Simulation summary

[r²SCAN] orthorhombic Al2CO (Pna21): ΔE_f = -1.4 eV per atom
[r²SCAN] monoclinic Ti2NiGe2 (C2/m): ΔE_f = -0.6 eV per atom
[r2SCAN+rVV10] orthorhombic Bi2SnS5 (Pbam): ΔE_f = -0.4 eV per atom
[r²SCAN] trigonal Fe2ScIrO6 (P-3m1): ΔE_f = -1.9 eV per atom
[r²SCAN] BeGa2GeN4 (C2221): ΔE_f = -0.6 eV per atom
[HSE] rhombohedral Mg2AsBr (R-3m): ΔE_f = -1.0 eV per atom
[r2SCAN+U] monoclinic NiGe2O5 (P21/c): ΔE_f = -1.7 eV per atom
[r2SCAN+rVV10] trigonal CoTi2Te5 (P-3m1): ΔE_f = -0.6 eV per atom
[r²SCAN] tetragonal Li2TaO3(OH) (I-4): ΔE_f = -2.4 eV per atom
[r2SCAN+rVV10] tetragonal Nb3InBi (P4/nmm): ΔE_f = -0.1 eV per atom
[r2SCAN+rVV10] cubic RhAs4 (Ia-3d): ΔE_f = -0.1 eV per atom
[r²SCAN] Pa5Se4S (R-3m): ΔE_f = -1.4 eV per atom
[r²SCAN] orthorhombic CrSi3 (Pmma): ΔE_f = -0.1 eV per atom
[r²SCAN] tetragonal V2NiCu (I4/mmm): ΔE_f = 0.0 eV per atom
[r2SCAN+U] tetragonal VAs2O4 (P42/mbc): ΔE_f = -1.6 eV per atom
[r²SCAN] Ta2PtSn3 (I4/mmm): ΔE_f = -0.1 eV per atom
[r²SCAN] LuRu2Sb (Fm-3m): ΔE_f = -0.5 eV per atom
[r²SCAN] hexagonal ZrVGe (P-62m): ΔE_f = -0.7 eV per atom
[r²SCAN] orthorhombic BaMn3Se4 (Ama2): ΔE_f = -1.3 eV per atom
[r2SCAN+U+rVV10] monoclinic Bi2Co2O5 (Pc): ΔE_f = -1.2 eV per atom
[HSE] orthorhombic ordered W0.5Mo0.5O3 (I212121): ΔE_f = -2.0 eV per atom
[r2SCAN+rVV10] Ce2Co3P2N2 (I4mm): ΔE_f = -1.1 eV per atom
[r²SCAN] monoclinic BaV3NS4 (P21/m), nonmagnetic calculation: ΔE_f = -1.3 eV per atom
[HSE] monoclinic Mg3MnScN4 (Cm): ΔE_f = -0.9 eV per atom